Simulation summary

ordered Zr<sub>0.5</sub>Ti<sub>0.5</sub>NbN<sub>2</sub>(010) slab [C2/m], 7.8 Å thick layer by PBE → workfunction 3.36 eV
CoCrS<sub>2</sub>Br<sub>2</sub> [Pmm2], isolated sheet, N = 2 layers by rev-vdW-DF2 (remark: doubtful) → workfunction 5.97 eV
Ru<sub>3</sub>Pt(111) slab [Pm-3m], 6.6 Å thick layer by PBEsol → workfunction 5.18 eV
zirconium monosulfide (ZrS) [P4/nmm], (001) surface plane, 21.4 Å thick layer by PW91 → workfunction 3.31 eV
BiPd(10-10) slab [P6<sub>3</sub>/mmc], 11.1 Å thick layer by PBEsol → workfunction 4.27 eV
WMo6 [R-3], (11-20) surface, 11.7 Å film by PBEsol → workfunction 4.31 eV
Pt<sub>3</sub>Al(111) slab [Pm-3m], 4.5 Å thick layer by PBEsol → workfunction 5.34 eV
AuFeTe<sub>2</sub>(10-10) slab [P-3m1], 14.3 Å thick layer by PW91 (remark: doubtful) → workfunction 4.61 eV